Calculated properties

Ir1 La2 Ni3 P4 (space group P-4m2, #115) was studied in r2SCAN, where its computed E_g equals 0.0 eV.
Within r2SCAN, Y3MgAl8 (space group P3m1) is found to have an Y 4d partial density of states at the Fermi level per eV per Y atom of 0.96 and an Al 3p partial density of states at the Fermi level per eV per Al atom of 0.33.
Co1 Ga1 Mn1 V1 (space group P-43m, #215) was studied in r2SCAN, where its modulus of the gallium nuclear quadrupole coupling e²Qq/h equals 1.44 MHz and its maximum gallium nuclear quadrupole resonance (NQR) frequency equals 0.719 MHz.
Within r²SCAN+rVV10, C6H20BGaO (space group P-1, #2) is found to have an electron effective mass m_e* at 5° to [101] of 0.67 mₑ, an electron effective mass m_e* at 20° to [11−1] of 1.3 mₑ and an electron effective mass m_e* at 27° to [1−1−1] of 1.4 mₑ.
O1 P2 Sr4 (space group Cmce, #64) was studied in r²SCAN+rVV10 shifted to the HSE06 gap, where its n (E ∥ a, λ = 589 nm) equals 3.02, its refractive index along the b axis at 589 nm equals 2.69 and its c-axis refractive index at 589 nm equals 3.07.
Fe3 Ni1 P2 (space group Pmc21, #26) was studied in r2SCAN, where its compression modulus equals 215 GPa.
Rb2HCl (space group R-3m) was studied in r²SCAN+rVV10, where its electron density-of-states effective mass equals 0.51 mₑ, its effective density of states in the conduction band at 300 K equals 9.1e+18 cm⁻³, its E_CB2 − E_CB1 equals 1.74 eV, its m_h* equals 7.5 mₑ, its m_h* (DOS) equals 17 mₑ and its N_v at 300 K equals 1.7e+21 cm⁻³.
Within r²SCAN+rVV10, Br2 Cl4 Ir1 K2 (space group I4/mmm, #139) is found to have a net magnetic moment μ of 0.1 Bohr magnetons per atom.